Simulation summary

| formula | symmetry | method | Ge NQCC (absolute value) [MHz] | highest ν_NQR(Ge) [MHz] |
|---|---|---|---|---|
| HfPt7Ge2 | I4/mmm | DFT-r2SCAN | 1.97 | 0.328 |